Computed values

At the PET-OMat-S (machine-learned potential) level, hexagonal CsSnBi intermetallic [P63mc, #186] shows a cell volume per atom of 46 A^3/atom. At the GGA-PBEsol level, the point defect As_Si in tetragonal cerium platinum silicide CePtSi [I41md, #109] (with 25% arsenic) (remark: doubtful: the average over energy may be far from the value at the Fermi level itself, and can even change the other way) shows an average DOS within approximately ±0.4 eV of the Fermi level of 2.918 states/eV per atom. At the PET-OMAD-S (machine-learned potential) level, a tetragonal scandium titanium phosphide ScTiP(100) slab [P4/nmm, #129] (d_slab = 13.0 Å) shows a surface energy per unit area of 1.8 J/m^2. According to SevenNet-l3i5 (machine-learned potential), a neutral Sr-on-La antisite (site 1 of 2) in SrLa2ZrO6 [R3] (70-atom cell, from the pure elements) has an E_f of 2.0 eV. According to HLE17, monoclinic Pt4Zn2SiGe [Pm, #6] has an average DOS within approximately ±0.4 eV of the Fermi level of 0.326 states/eV per atom. According to r2SCAN meta-GGA, Mg2La2N2SO [Pm] has a m_e* of 0.50 mₑ. At the DFT-LDA level, trigonal zirconium vanadium indium carbide Zr3VIn2C2 [P3m1, #156] shows an average DOS within approximately ±0.2 eV of the Fermi level of 0.396 states/eV per atom. According to GGA-PBEsol, TiAgIn [P63/mmc] has a ΔH_f of -0.1 eV per atom. According to r2SCAN meta-GGA, the point defect Ga_V⁰ (site 1 of 4) in triclinic vanadium gallium carbide V8GaC4 [P-1, #2] (simulation box of 26 atoms) has an average nearest-neighbor outward relaxation at the defect site of 0.066 Å and a largest atomic shift in the host crystal of 0.099 Å. At the HSE06 hybrid DFT level, Bi substituting for P in CuPN2 [I-42d] (1 in 8) shows a computed largest gap near E_F of 1.608 eV and a computed energy of the lowest unoccupied state relative to the highest occupied state of 1.608 eV. According to HSE06 hybrid DFT, the (10-10) surface of In3P2As [P63mc] (7.3 Å film) has a computed E_gap of 1.7 eV. At the MS2 level, cubic WIr3 intermetallic [Pm-3m, #221] shows an average DOS within approximately ±0.4 eV of the Fermi level of 0.750 states/eV per atom. At the DFT-LDA level, the point defect Ru_Pb in orthorhombic lead oxide PbO2 [Pnma, #62] (sublattice concentration 1/8) (remark: doubtful: it includes the strain energy of another functional's geometry) shows an energy of substitution of -1.0 eV. At the GGA-PBEsol level, trigonal InBSb2 [P3m1, #156] shows an average DOS within approximately ±0.4 eV of the Fermi level of 0.306 states/eV per atom. At the GGA-PBEsol level, a neutral Ru interstitial in K2RuF2Cl4 [C2/m] (36-atom cell, from the pure elements) (remark: doubtful) shows an E_f of 2.9 eV. At the r2SCAN meta-GGA level, a hexagonal Pt(0001) slab [P63/mmc, #194] (d_slab = 11.5 Å) shows an average DOS within approximately ±0.4 eV of the Fermi level of 1.587 states/eV per atom. According to r²SCAN+SOC, tetragonal HfNb2Ga2 intermetallic [P4/mbm, #127] has a ΔH_f of -0.5 eV per atom. According to rev-vdW-DF2, rhombohedral titanium tin sulfide TiSn2S6 [R-3, #148] has an average DOS within approximately ±0.2 eV of the Fermi level of 0.170 states/eV per atom. According to HSE06 hybrid DFT, a neutral Bi vacancy in Ag2In3Bi [Fmm2] (36-atom cell, from the pure elements) (remark: doubtful: it includes the strain energy of another functional's geometry) has an E_f of 0.4 eV. At the HSE06 hybrid DFT level, a neutral La interstitial in CaLa2Te3 [P-3m1] (24-atom cell, from the pure elements) (remark: doubtful: it includes the strain energy of another functional's geometry) shows an E_f of 3.1 eV. According to r²SCAN+SOC, Mg substituting for Al (site 3 of 4) in GaAl2N2P [P3m1] (1 in 16) has an average DOS within approximately ±0.4 eV of the Fermi level of 0.051 states/eV per atom. According to HSE06 hybrid DFT, a tetragonal silver copper aluminum sulfide AgCuAl2S4(100) slab [I-42m, #121] (d_slab = 10.6 Å) has a computed smallest direct gap of 1.934 eV. At the HSE06+D3(BJ) level, the point defect Cd_Sb (site 4 of 6) in triclinic BiInSb6Te12 [P1, #1] (sublattice concentration 1/12) shows a computed largest gap near E_F of 0.433 eV and a computed energy of the lowest unoccupied state relative to the highest occupied state of 0.000 eV. At the PET-MAD-S 1.6 (machine-learned potential) level, the point defect V_Si⁰ (site 4 of 4) in monoclinic tin silicide SnSi2 [P2/m, #10] (silicon-rich, 24 atoms/cell) shows an E_f of 1.5 eV. At the r2SCAN meta-GGA level, the point defect S_Se⁰ (site 4 of 4) in monoclinic W3VS4Se4 [Cm, #8] (relative to the pure elements, supercell of 24 atoms) (remark: doubtful: it includes the strain energy of another functional's geometry) shows an E_f of -0.5 eV. At the HISS level, orthorhombic iron cobalt boride Fe5Co3B8 [Pmm2, #25] shows an average DOS within approximately ±0.4 eV of the Fermi level of 0.181 states/eV per atom, a spin polarisation near the Fermi level of 0.81 % and a maximum local spin moment of 2.853 μB. At the r²SCAN+rVV10 level, a tetragonal potassium manganese iodide K2MnI5(100) slab [I4mm, #107] (d_slab = 12.5 Å) shows a VBM depth below vacuum of 6.1 eV. At the HSE06 hybrid DFT level, MnFeGa [I4mm] (remark: doubtful: it includes the strain energy of another functional's geometry) shows a ΔH_f of 0.5 eV per atom. According to GGA-PBEsol, tetragonal AgIn2AsSe2 [I-4m2, #119] (remark: without LO-TO splitting) has a top zone-centre optical mode of 216 1/cm. At the AM05 level, monoclinic Sn3Si8C3 [Cm, #8] shows an average DOS within approximately ±0.4 eV of the Fermi level of 0.194 states/eV per atom. According to r2SCAN meta-GGA, the point defect Sb_Se (site 1 of 4) in trigonal magnesium cadmium selenide MgCd3Se4 [P3m1, #156] (sublattice concentration 1/16) (remark: doubtful: the moment doesn't fit the electron count, so bands are partly filled on this k-mesh) has a total spin moment m_s of the cell of 0.778 μB and a maximum local spin moment of 0.251 μB. According to PBEsol+DMFT, HfCr3Ge2 [P63/mmc] has a largest persistent d-electron local moment in the paramagnet of 1.097 μB and a maximum short-time (τ = 0) d-shell moment of 2.255 μB.